When the (110) surface of Co3Pt2Al [P4/mmm] (7.6 Å film) is calculated with DFT-PBEsol, the γ_surf is 2.43 J/m^2.
When CsLiHgF₆ (112̄0) [P312] (8.2 Å film) is calculated with DFT (LDA) (remark: doubtful: it includes the strain energy of another functional's geometry), the γ_surf is 0.37 J/m^2.
When the (100) surface of Nb2W8Mo [C2/m] (15.6 Å film) is calculated with HSE12 (remark: doubtful: it includes the strain energy of another functional's geometry), the γ_surf is 3.80 J/m^2.
We ran HISS on BaMgAu₂Zn (100) [I4̄m2] (8.7 Å film) (remark: doubtful: it includes the strain energy of another functional's geometry) and found that its γ_surf is 0.74 J/m^2.
We ran SevenNet-0 (machine-learned potential) on β-PtO₂ (001) (4.7 Å film) and found that its γ_surf is 1.68 J/m^2.
When V₄Al₅ (001) [I4/mmm] (7.1 Å film) is calculated with DFT-PBEsol, the γ_surf is 1.88 J/m^2.
When Zr₃RhN (110) [Cmcm] (12.5 Å film) is calculated with PET-MAD-S 1.6 (machine-learned potential), the γ_surf is 2.16 J/m^2.
When ZrFeSb (112̄0) [P6₃mc] (8.6 Å film) is calculated with DFT-r2SCAN (remark: doubtful), the γ_surf is 1.34 J/m^2.
When the (001) surface of α-NaVO3 [C2/c] (11.1 Å film) is calculated with DFT-r2SCAN, the γ_surf is 0.55 J/m^2.
We ran PET-OMat-S (machine-learned potential) on LaInO₃ (010) [P2₁/m] (6.1 Å film) and found that its γ_surf is 0.79 J/m^2.
We ran DFT-HSE06 on Cu₂Ni₃Ge₂ (101̄1) [R3̄m] (10.1 Å film) (remark: doubtful: it includes the strain energy of another functional's geometry) and found that its γ_surf is 1.94 J/m^2.
We ran TM on KTaO₃ (112̄0) [R3̄] (8.1 Å film) (remark: doubtful: it includes the strain energy of another functional's geometry) and found that its γ_surf is 0.67 J/m^2.
When BaRh₂In (101̄0) [P6₃/mmc] (8.0 Å film) is calculated with r2SCAN+D3(BJ)-ATM, the γ_surf is 1.41 J/m^2.
We ran DFT-PBEsol on CaNi₄Sn₂ (101) [I4/mcm] (5.4 Å film) and found that its γ_surf is 1.35 J/m^2.
When the (110) surface of MnRhCoZn [F-43m] (8.2 Å film) is calculated with DFT-PBEsol (remark: doubtful), the γ_surf is 2.20 J/m^2.
When Ag₃AsS₄ (100) [Pmn2₁] (11.6 Å film) is calculated with PET-OMat-S (machine-learned potential), the γ_surf is 0.21 J/m^2.
We ran vdW-DF2 on TiCoNi₂Al₂ (010) [Cmmm] (18.6 Å film) (remark: doubtful: it includes the strain energy of another functional's geometry) and found that its γ_surf is 1.06 J/m^2.
We ran DFT-HSE06 on Au₆CuIn₂ (001) [P4₂/mnm] (8.0 Å film) (remark: doubtful: it includes the strain energy of another functional's geometry) and found that its γ_surf is 0.99 J/m^2.
We ran DFT-HSE06 on Nb₂Rh₃Zn (110) [P4/mmm] (6.1 Å film) (remark: doubtful: it includes the strain energy of another functional's geometry) and found that its γ_surf is 2.23 J/m^2.
We ran PET-OMAD-S (machine-learned potential) on Y₂Sc₂AlN₅ (100) [C2/m] (18.8 Å film) and found that its γ_surf is 2.70 J/m^2.
When the (001) surface of Ti4VN4 [I4/m] (4.2 Å film) is calculated with DFT-PBEsol, the γ_surf is 1.78 J/m^2.
When SrPdAuSn₂ (100) [P4/nmm] (4.7 Å film) is calculated with DFT-HSE06 (remark: doubtful: it includes the strain energy of another functional's geometry), the γ_surf is 0.74 J/m^2.
We ran DFT-r2SCAN on ZrNbSn (001) [I4/mmm] (15.4 Å film) and found that its γ_surf is 1.29 J/m^2.
We ran mBEEF on ZrAu₃ (100) [Pmmn] (9.6 Å film) (remark: doubtful: it includes the strain energy of another functional's geometry) and found that its γ_surf is 1.26 J/m^2.
We ran vdW-DF-cx on Ti₃Nb (010) [Amm2] (7.9 Å film) (remark: doubtful: it includes the strain energy of another functional's geometry) and found that its γ_surf is 2.27 J/m^2.
When CaSn₂Se₃ (010) [C2/m] (12.7 Å film) is calculated with DFT-HSE06 (remark: doubtful: it includes the strain energy of another functional's geometry), the γ_surf is 0.34 J/m^2.
We ran MACE-MPA-0 (machine-learned potential) on Ca₂GeS₄ (001) [Fddd] (11.3 Å film) and found that its γ_surf is 0.40 J/m^2.
When ScNi₂P₂ (100) [I4/mmm] (3.7 Å film) is calculated with HSE03 (remark: doubtful: it includes the strain energy of another functional's geometry), the γ_surf is 1.64 J/m^2.
When In₃SbTe₂ (100) [Immm] (6.5 Å film) is calculated with r2SCAN+SOC (remark: doubtful: it includes the strain energy of another functional's geometry), the γ_surf is 0.46 J/m^2.
We ran r2SCAN+rVV10 on Ni₂H (101̄1) [P3̄m1] (9.6 Å film) (remark: doubtful: it includes the strain energy of another functional's geometry) and found that its γ_surf is 2.02 J/m^2.
We ran EAM (force field) on TaAu₅ (010) [Amm2] (4.2 Å film) and found that its γ_surf is 1.25 J/m^2.
We ran SevenNet-0 (machine-learned potential) on LaTlSSe (112̄0) [R3m] (10.7 Å film) and found that its γ_surf is 0.53 J/m^2.